First-principles data

According to r2SCAN meta-GGA, rhombohedral CdMg2O6Os [R3, no. 146] has a saturation magnetisation μ_0M_s of 0.21 T and a spin polarization at EF of 100 %.
According to r2SCAN meta-GGA, hexagonal BaIn3La5 [P-62m, no. 189] has a saturation magnetisation μ_0M_s of 0.073 T and a spin polarization at EF of 47 %.
According to r2SCAN+U, KPuCl5 [C2/c] has a saturation magnetisation μ_0M_s of 0.19 T.
At the r2SCAN+U level, rhombohedral CuHO4P [R-3, no. 148] shows a saturation magnetisation μ_0M_s of 0.047 T.
According to r2SCAN meta-GGA, orthorhombic Co6Hf5Mg [Immm, no. 71] has a saturation magnetisation μ_0M_s of 0.26 T and a spin polarization at EF of 69 %.
According to r2SCAN+U, trigonal Cs3O9ThU2 [P3m1, no. 156] has a saturation magnetisation μ_0M_s of 0.044 T.
According to r2SCAN+rVV10, rhombohedral Br6Cs2HgNb [R-3m, no. 166] has a saturation magnetisation μ_0M_s of 0.028 T.
According to r2SCAN meta-GGA, RbBa2Os3O12 [R-3m] has a saturation magnetisation μ_0M_s of 0.045 T and a spin polarization at EF of -96 %.
At the r2SCAN+U level, tetragonal F6InLiMn [P4_2nm, no. 102] shows a saturation magnetisation μ_0M_s of 0.52 T.
At the r2SCAN meta-GGA level, monoclinic Pd5Pt4Rh [C2/m, no. 12] shows a saturation magnetisation μ_0M_s of 0.35 T and a spin polarization at EF of -20 %.
According to r2SCAN meta-GGA, monoclinic Au6MnTi [C2/m, no. 12] has a saturation magnetisation μ_0M_s of 0.40 T and a spin polarization at EF of -1 %.
At the r2SCAN+rVV10 level, monoclinic AcPuRb2S4 [P2/m, no. 10] shows a saturation magnetisation μ_0M_s of 0.24 T.
According to r2SCAN+U, monoclinic CuO14P4V2 [P2_1/c, no. 14] has a saturation magnetisation μ_0M_s of 0.13 T.
At the r2SCAN meta-GGA level, tetragonal CuNiPd2 [P4/mmm, no. 123] shows a saturation magnetisation μ_0M_s of 0.29 T and a spin polarization at EF of -57 %.
At the r2SCAN meta-GGA level, orthorhombic AlNi14Pt [Amm2, no. 38] shows a saturation magnetisation μ_0M_s of 0.64 T and a spin polarization at EF of -65 %.
At the r2SCAN+U level, monoclinic Ba2CaCuF14Ni2 [Cc, no. 9] shows a saturation magnetisation μ_0M_s of 0.045 T.
At the r2SCAN+rVV10 level, Mn2Te3 [C2/m] shows a saturation magnetisation μ_0M_s of 0.71 T and a spin polarization at EF of 96 %.
According to r2SCAN+rVV10, NiSc7Br12 [R-3] has a saturation magnetisation μ_0M_s of 0.023 T.
According to r2SCAN meta-GGA, cubic CdGd4Pt [F-43m, no. 216] has a saturation magnetisation μ_0M_s of 0.27 T and a spin polarization at EF of 18 %.
At the r2SCAN+rVV10 level, orthorhombic AmAuRaSe3 [Cmcm, no. 63] shows a saturation magnetisation μ_0M_s of 0.42 T and a spin polarization at EF of 100 %.
According to r2SCAN meta-GGA, tetragonal Cu3Pd12Rh [P4/mmm, no. 123] has a saturation magnetisation μ_0M_s of 0.21 T and a spin polarization at EF of -26 %.
At the r2SCAN meta-GGA level, Zr2Cu3Zn [P63/mmc] shows a saturation magnetisation μ_0M_s of 0.26 T and a spin polarization at EF of 28 %.
At the r2SCAN meta-GGA level, monoclinic Al2NiPt8 [C2/m, no. 12] shows a saturation magnetisation μ_0M_s of 0.084 T and a spin polarization at EF of -4 %.
According to r2SCAN meta-GGA, monoclinic As4CrMn2 [C2/m, no. 12] has a saturation magnetisation μ_0M_s of 0.78 T and a spin polarization at EF of 49 %.
According to r2SCAN+rVV10, monoclinic Np2Rb3S6V [C2/m, no. 12] has a saturation magnetisation μ_0M_s of 0.37 T.
According to r2SCAN meta-GGA, TaVRuGa [F-43m] has a saturation magnetisation μ_0M_s of 0.58 T and a spin polarization at EF of -38 %.
At the r2SCAN meta-GGA level, ScZrFe4 [F-43m] shows a saturation magnetisation μ_0M_s of 0.92 T and a spin polarization at EF of -19 %.
According to r2SCAN meta-GGA, Co2Ni [C2/m] has a saturation magnetisation μ_0M_s of 1.59 T and a spin polarization at EF of -73 %.
According to r2SCAN meta-GGA, orthorhombic B2CeNiRu2 [Cmmm, no. 65] has a saturation magnetisation μ_0M_s of 0.064 T and a spin polarization at EF of 34 %.
According to r2SCAN meta-GGA, Sr2Y3Sn4 [P21/c] has a saturation magnetisation μ_0M_s of 0.039 T and a spin polarization at EF of 24 %.
According to r2SCAN+U, tetragonal CoMnO6Te [P4_2nm, no. 102] has a saturation magnetisation μ_0M_s of 0.75 T.
At the r2SCAN+rVV10 level, monoclinic Cs5O6Pa [C2/m, no. 12] shows a saturation magnetisation μ_0M_s of 0.082 T and a spin polarization at EF of -100 %.